First-principles data

GGA-PBE predicts that NbSi5C6 (space group P3m1) has a density of states within about 0.4 eV of the Fermi level of 0.227 states/eV per atom.

GGA-PBE gives Al3Ni3Zr2Y (space group Cm) a density of states within about 0.4 eV of the Fermi level of 0.598 states/eV per atom and an energy relative to the Amm2 order of -4.960 meV/atom.

PBE+SOC gives MnPtSb (space group I-4m2) (remark: not the ground state) a density of states within about 0.4 eV of the Fermi level of 0.492 states/eV per atom and a largest spin moment on one atom of 3.879 μB. In the lab, MnPtSb (half-Heusler, F-43m) shows an ordered moment of 4.02 μB (for Mn, spin moment only, XMCD sum rules).

r²SCAN predicts that W3Ta2Ge2Si8 (space group Fmm2) has a density of states within about 0.4 eV of the Fermi level of 0.237 states/eV per atom.

TPSS predicts that ReMoNb2S8 (space group Pmm2) (-1.6% uniaxial strain along [100]) has a density of states within about 0.4 eV of the Fermi level of 0.245 states/eV per atom.

PW91 gives MoW5N6 (space group Pmm2) a density of states within about 0.4 eV of the Fermi level of 0.494 states/eV per atom.

optB88-vdW predicts that Pd2NBr (space group P42) has a density of states within about 0.4 eV of the Fermi level of 0.602 states/eV per atom.

vdW-DF predicts that CuRuCo6Ta4 (space group Cm) has a density of states within about 0.4 eV of the Fermi level of 1.288 states/eV per atom, a spin polarisation near the Fermi level of -6.01 % and a largest spin moment on one atom of 0.745 μB.

GGA-PBE gives Ni2Co3Si10 (space group C2/m) (-1% uniaxial strain along [010]) a density of states within about 0.4 eV of the Fermi level of 0.220 states/eV per atom, an energy relative to the unstrained cell of 0.771 meV/atom and a uniaxial stress, positive in tension of -1.933 GPa.

GGA-PBEsol predicts that MoW3S2Te6 (space group Pm) (+1% biaxial strain in the (001) plane) has a density of states within about 0.4 eV of the Fermi level of 0.327 states/eV per atom.

GGA-PBE gives Sc2Pt3Si2 (space group Pbam) a density of states within about 0.4 eV of the Fermi level of 0.236 states/eV per atom.

GGA-PBE predicts that TlTe (space group I4/mcm) (remark: doubtful) has a density of states within about 0.4 eV of the Fermi level of 0.253 states/eV per atom.